Computed values

| crystal | space group | method | result |
|---|---|---|---|
| Ni5Pt4 | #139 | PBEsol | DOS within ~0.2 eV of E_F 1.672 states/eV per atom; spin polarization P close to the Fermi level -50.96 %; maximum local spin moment 0.731 Bohr magnetons |
| Pb2GeSi | #160 | r2SCAN | DOS within ~0.2 eV of E_F 0.208 states/eV per atom |
| GaNi2Fe | #123 | HISS | DOS within ~0.2 eV of E_F 0.208 states/eV per atom; spin polarization P close to the Fermi level 11.91 %; maximum local spin moment 3.241 Bohr magnetons |
| PdCo5Ge3 | #38 | PBEsol+SOC | DOS within ~0.2 eV of E_F 0.951 states/eV per atom; maximum local spin moment 1.087 Bohr magnetons; maximum absolute local orbital moment 0.056 Bohr magnetons |